Y6IrAs2 [P-62m] by r2SCAN+rVV10 → density of states at the Fermi energy including spin-orbit interaction 0.40 per eV per atom
AuCoBa2N [No. 123] by DFT (r2SCAN) → density of states at the Fermi energy including spin-orbit interaction 0.44 per eV per atom
Sc3IrCu2 [P-3m1] by DFT (r2SCAN) → density of states at the Fermi energy including spin-orbit interaction 0.58 per eV per atom, atomisation energy per atom including spin-orbit effects 4.95 eV/atom
SnY4SeS2 [No. 10] by DFT (r2SCAN) → density of states at the Fermi energy including spin-orbit interaction 0.34 per eV per atom
PtFeSc2C [No. 123] by DFT (r2SCAN) → density of states at the Fermi energy including spin-orbit interaction 0.59 per eV per atom, atomisation energy per atom including spin-orbit effects 5.78 eV/atom
IrAlSi [Pmn21] by DFT (r2SCAN) → density of states at the Fermi energy including spin-orbit interaction 0.29 per eV per atom, atomisation energy per atom including spin-orbit effects 5.59 eV/atom
Ir3Zn2Si [Cmmm] by DFT (r2SCAN) → density of states at the Fermi energy including spin-orbit interaction 0.18 per eV per atom, atomisation energy per atom including spin-orbit effects 4.89 eV/atom
Y6TeSe5 [No. 12] by r2SCAN+rVV10 → density of states at the Fermi energy including spin-orbit interaction 0.42 per eV per atom
Bi4MgBa2Li3 [No. 115] by r2SCAN+rVV10 → density of states at the Fermi energy including spin-orbit interaction 0.09 per eV per atom
SnLa2Si2 [No. 127] by DFT (r2SCAN) → density of states at the Fermi energy including spin-orbit interaction 0.48 per eV per atom
AlTa4Ge [No. 97] by DFT (r2SCAN) → density of states at the Fermi energy including spin-orbit interaction 0.58 per eV per atom
Nb4IrCo2Se12 [No. 12] by r2SCAN+rVV10 → density of states at the Fermi energy including spin-orbit interaction 0.22 per eV per atom
Hf2NbPd [P4/mmm] by DFT (r2SCAN) → density of states at the Fermi energy including spin-orbit interaction 0.82 per eV per atom
UNH [No. 166] by DFT (r2SCAN) → density of states at the Fermi energy including spin-orbit interaction 0.42 per eV per atom
CuPt3Y2Ge4 [No. 115] by DFT (r2SCAN) → density of states at the Fermi energy including spin-orbit interaction 0.43 per eV per atom
La3Au3Zn8 [C2/m] by DFT (r2SCAN) → density of states at the Fermi energy including spin-orbit interaction 0.47 per eV per atom
Ir6NiMn [No. 123] by DFT (r2SCAN) → density of states at the Fermi energy including spin-orbit interaction 0.85 per eV per atom, atomisation energy per atom including spin-orbit effects 5.86 eV/atom
SnPt2U2 [No. 136] by DFT (r2SCAN) → density of states at the Fermi energy including spin-orbit interaction 0.93 per eV per atom
Sn3InAu4La2 [No. 115] by DFT (r2SCAN) → density of states at the Fermi energy including spin-orbit interaction 0.35 per eV per atom
PbZr3O [No. 63] by DFT (r2SCAN) → density of states at the Fermi energy including spin-orbit interaction 0.72 per eV per atom
Sr2Rh4PtB4 [Fmmm] by DFT (r2SCAN) → density of states at the Fermi energy including spin-orbit interaction 0.09 per eV per atom
Fe8TaHf3 [No. 160] by DFT (r2SCAN) → density of states at the Fermi energy including spin-orbit interaction 0.49 per eV per atom, atomisation energy per atom including spin-orbit effects 5.41 eV/atom
GaRh6Hf [No. 123] by DFT (r2SCAN) → density of states at the Fermi energy including spin-orbit interaction 0.77 per eV per atom
Al3Au3Ca [No. 11] by DFT (r2SCAN) → density of states at the Fermi energy including spin-orbit interaction 0.36 per eV per atom